First-principles data

## unsupported (100) nanosheet comprising 8 cationic layers of t-ZrO₂ (P42/nmc), indexed on a 3.6 × 3.6 × 5.2 Å cell, 2×1 cell, bare
LDA on r²SCAN+rVV10 geometries results
remark: not checked against measurements; the film left that phase as it relaxed, and what it became depends on the search
excess energy per surface area (mean of both faces, relative to the crystal): 1.462 J/m²
energy relative to the bulk monoclinic (P21/c) phase: 481.6 meV per cation
magnitude of the difference between its faces' vacuum levels: 0.00 eV

## slab model of the orthorhombic Pca21 Hf₀.₅Zr₀.₅O₂ (001) surface (free-standing, 3 cation layers), polar axis c, Hf and Zr in alternate planes, bare
one-shot HSE06 on r²SCAN+rVV10 orbitals and geometries results
remark: not checked against measurements; includes the effect of the field from its faces' net charge; it may have no barrier to the lower form; only metastable
excess energy per surface area (mean of both faces, relative to the crystal): 2.159 J/m²
energy relative to the bulk monoclinic (P21/c) phase: 1254.4 meV per cation